DFT results

Crystal	System	Theory	Remark	Lower bound on log10 of the ratio of uptake rates, Cu(111) to SiO2, at 150 °C	Lower bound on log10 of the ratio of uptake rates, Cu(111) to SiO2, at 250 °C	Lower bound on log10 of the ratio of uptake rates, Cu(111) to SiO2, at 350 °C	Upper bound for the uptake rate on Cu(111) relative to that on SiO2, as log10, at 150 °C	Upper bound for the uptake rate on Cu(111) relative to that on SiO2, as log10, at 250 °C	Upper bound for the uptake rate on Cu(111) relative to that on SiO2, as log10, at 350 °C
Cu(111) (clean) vs. a-SiO2 (4.1 OH nm⁻²)	initial uptake of tris(tert-butoxy)(hydroxy)silane with no inhibitor, under 10 Pa of precursor	transition-state theory on rev-vdW-DF2//r2SCAN+rVV10 (no better than guessing on published processes)	this method missed its lab check on sticking probabilities; first steps on ideal surfaces, not a film's selectivity; one patch of a glass that a learned potential made; the limits are for a further step that takes 1 s or no time; the slab has a lower form; this approach missed its lab check on selectivity	-4.5	0.8	0.9	1.0	3.1	2.9